DFT results

Compound	Functional	Remark	Log10 of the forward rate constant in s⁻¹ (200 °C, per site at unit coverages)	Log10 of the forward rate constant in s⁻¹ (300 °C, per site at unit coverages)	Log10 of the forward rate constant in s⁻¹ (400 °C, per site at unit coverages)	Log10 of the backward rate constant in s⁻¹ (300 °C, per site at unit coverages)
reaction HfCp2* + H* → Hf(Cp)* + CpH* on Si-terminated HfSi(210) (axes b < c < a)	harmonic transition-state theory on optB88-vdW//rev-vdW-DF2	the same calculation in rev-vdW-DF2 missed its lab check on barriers; the saddle is only one stage's, and another may be higher; a lower path, on which other bonds change too, may exist; DFT didn't follow the whole path	-1.5	1.2	3.1	5.7